DFT results

According to r2SCAN meta-GGA, an O atom (bonded to 1 In, 1 Ga and 2 Zn; to 2 In, 1 Ga and 1 Zn without the defect; 3.74 Å from the defect) at interstitial H (charge -1; as a hydroxyl; nearest metals Ga at 2.5 Å, Zn at 2.6 Å, Zn at 2.7 Å, In at 2.7 Å and Zn at 2.8 Å) in a-InGaZnO4 model prepared by cooling at 270 K/ps (remark: such values missed their lab check; a learned potential made the glass; it may ionize in a larger cell; metals trap two of the electrons, and in HSE06 such forms are almost never as stable as charge +1; includes a lasting rearrangement of the glass) has a NQCC C_Q for ¹⁷O of -2.97 MHz and an EFG asymmetry parameter η of 0.85.
At the B2GP-PLYP-D3(BJ)//ωB97X-D3(BJ) level, the production of CH3⁻ plus CO by dissociative attachment of a free electron to vapor-phase CH3CO (parent molecule: acetyl radical) (remark: not checked against measurements) shows a thermodynamic threshold (T = 0 K) of 0.52 eV.
At the CCSD(T)//ωB97X-D3(BJ) level, the gas-phase electron-impact dissociative ionization e + RuF(CO)2 → Ru(CO)2⁺ + F + 2e (remark: not checked against measurements) shows a thermodynamic threshold (T = 0 K) of 12.34 eV.
At the RPBE level, H at a vacancy trap site in Co (Fm-3m, no. 225) (FM state, H 5-fold coordinated to Co) shows a H Bader charge of -0.25 e, a hydrogen atomic volume V from Bader partitioning of 3.8 Å^3, a local magnetic moment on H of 0.02 Bohr magnetons and a Δμ_tot relative to the defect-free crystal of -1.9 Bohr magnetons.
According to CCSD(T)//ωB97X-D3(BJ), the gas-phase dissociative ionization e⁻ + Hdmap → CH2NMe2⁺ + CH3CHOH + 2 e⁻ (parent molecule: 1-dimethylamino-2-propanol) has a thermodynamic threshold (T = 0 K) of 8.90 eV.
At the r2SCAN+rVV10 level, the tetragonal (P42/nmc) phase of HfO2 with cation-site Sc on 3.12% of cation sites and anion-site F on 1.56% of anion sites (relaxed lattice parameters and positions (zero stress), one Hf31ScO63F SQS, no configurational averaging) (remark: this method missed its lab check; linear only in small fields; functionals disagree widely) shows a one third of the trace of the static dielectric tensor at fixed strain of 99.8, a lowest principal static κ at fixed strain of 17.0, an intermediate principal static dielectric constant at constant strain of 108.1 and an ε_max^S (static, largest principal value) of 174.4.
At the r2SCAN+rVV10 level, one Pd atom on suspended single-layer 1T-HfS2 with a closest-spaced pair of V_S, one per face (at the first-order saddle point of the penetration path) shows a distance from the sheet's mid-plane of 0.20 Å, a q_Bader(Pd) of -0.83 e, a shortest Pd-Hf distance of 2.48 Å and an energy cost of deforming the sheet of 0.50 eV.
At the ωB97M-V//r2SCAN+rVV10 with a CCSD(T) cluster correction level, the etch step (*CH2)2(*O)SiF + H(g) → (*CH2)(*O)SiF• + *CH3 (H• breaking the Si-C back bond, from the C side; CH2 in place of two of the site's O neighbours) on α-cristobalite SiO2(101) with 4.9 single silanols per nm² (1.63 nm² cell) (remark: not checked against measurements; the product probably lies well above its usual form) shows an energy change from the separated reactants to the product of -0.10 eV.
According to rev-vdW-DF2, Ag on Pt's site in free-standing monolayer 1T-PtSe2 (remark: depends on the cell's size; such values missed their lab check) has a double acceptor level (−1/−2) above Ev of 1.93 eV, a double acceptor level (−1/−2) below Ec of -0.63 eV and an ε(-1/-2) vs. vacuum of -3.93 eV.
At the r2SCAN+rVV10//rev-vdW-DF2 level, NH3 adsorbed on Ru(0001) precovered with 1.9 chd per nm² (1.59 nm² cell, chd: 1,3-cyclohexadiene) (remark: the same calculation in rev-vdW-DF2 missed its lab check on clean surfaces) shows an adsorption energy E_ads (negative = bound) of -0.98 eV.
At the r2SCAN meta-GGA level, Al on Ta's site in a stack of amorphous HfO2 between TaN(001) electrodes (electrode termination layer at interface 1, bonded to 5 N and 1 O atoms, sheet density 8.0×10¹³/cm²) (remark: one site in one model) shows an Al–O bond length, the shortest bond of the Al atom of 1.82 Å and a qB(Al), the net Bader charge of 2.50 e.
At the r2SCAN meta-GGA level, an In atom (with a share of the trapped electrons; neighbours O at 2.17, 2.22, 2.35 and 2.37 Å; nearest metal Ga at 2.65 Å; 4.55 Å from the defect) at interstitial H (charge -1; as a hydroxyl; nearest metals Ga at 2.3 Å, Zn at 2.3 Å, In at 2.6 Å, Ga at 2.8 Å and Ga at 3.0 Å) in a-InGaZnO (In:Ga:Zn = 1:2:1) (remark: such values missed their lab check, which had only other elements; a learned potential made the glass; it may ionize in a larger cell; metals trap two of the electrons, and in HSE06 such forms are almost never as stable as charge +1) shows a ¹¹⁵In quadrupolar coupling constant C_Q of -371 MHz and an EFG asymmetry parameter η of 0.26.